1. a-Al0.6Ca0.4O1.3/GaN stack: r2SCAN (remark: a learned potential made the glass) insulator density 2.80 g/cm³, insulator's optical permittivity 2.75
2. a-Al0.5Ta0.5O1.45N0.36/4H-SiC stack: r2SCAN (remark: a learned potential made the glass) insulator density 5.86 g/cm³, insulator's optical permittivity 3.93
3. a-BeO/GaN stack: r2SCAN (remark: a learned potential made the glass) insulator density 2.38 g/cm³, insulator's optical permittivity 2.65
4. amorphous Zr0.6Sc0.4O1.8 on 4H-SiC: r2SCAN (remark: a learned potential made the glass) insulator density 4.49 g/cm³, insulator's optical permittivity 4.21
5. amorphous Ta0.7Hf0.3O2.35 on 4H-SiC: r2SCAN (remark: a learned potential made the glass) insulator density 7.26 g/cm³, insulator's optical permittivity 3.92
6. a-Si0.6La0.4O1.8/GaN stack: r2SCAN (remark: a learned potential made the glass) insulator density 4.08 g/cm³, insulator's optical permittivity 2.96
7. a-Sr0.6P0.4O1.6/GaN stack: r2SCAN (remark: a learned potential made the glass) insulator density 3.59 g/cm³, insulator's optical permittivity 2.54
8. a-Al0.6Zn0.4O1.3/GaN stack: r2SCAN (remark: a learned potential made the glass) insulator density 3.60 g/cm³, insulator's optical permittivity 2.88
9. a-Hf2Tm2O7/GaN stack: r2SCAN (remark: a learned potential made the glass) insulator density 9.10 g/cm³, insulator's optical permittivity 3.95
10. a-Ta0.7Si0.3O2.35/GaN stack: r2SCAN (remark: a learned potential made the glass) insulator density 5.44 g/cm³, insulator's optical permittivity 3.29
11. amorphous Zr0.8Ca0.2O1.8 on GaN: r2SCAN (remark: a learned potential made the glass) insulator density 4.75 g/cm³, insulator's optical permittivity 4.11
12. a-HfSiO4/4H-SiC stack: r2SCAN (remark: a learned potential made the glass) insulator density 5.17 g/cm³, insulator's optical permittivity 2.93